{"formula": "Ga2SiSe(1 1 0) surface", "sg": "No. 122", "case": "6.0 Å thick film", "xc": "DFT-r2SCAN", "E_surf [J/m2]": 0.8}
{"formula": "Zr2Pt3NiSi4", "sg": "No. 115", "case": "point defect v(Ni)^{0}, relative to the pure elements, supercell of 40 atoms", "xc": "DFT-r2SCAN", "E_f [eV]": 1.5}
{"formula": "La2YNi", "sg": "Pnma", "xc": "DFT-PBEsol", "bulk modulus B [GPa]": 42}
{"formula": "rhombohedral BiFeO3", "sg": "R3c", "case": "Ag substituting for Bi, 1 in 6", "xc": "DFT-PBEsol", "net spin magnetization integrated over the cell [Bohr magnetons]": 0.000, "maximum local spin moment [Bohr magnetons]": 3.465}
{"formula": "Hf3Te", "sg": "No. 82", "xc": "r2SCAN+SOC", "remark": "doubtful: it includes the strain energy of another functional's geometry", "ΔH_f [eV per atom]": -0.4}
{"formula": "BaSrAl4O8", "sg": "No. 1", "xc": "r2SCANh", "cell volume per atom [Å³ per atom]": 14}
{"formula": "Ca2NbN3", "sg": "C2/c", "case": "(001) surface, 5.3 Å film", "xc": "DFT-r2SCAN", "CBM depth below vacuum [eV]": 1.4}
{"formula": "CaAuSb", "case": "film with its surfaces parallel to the (10-10) planes, ~8 Å thick, outermost Au replaced by Ag", "xc": "N12-SX", "VBM depth below vacuum [eV]": 4.0}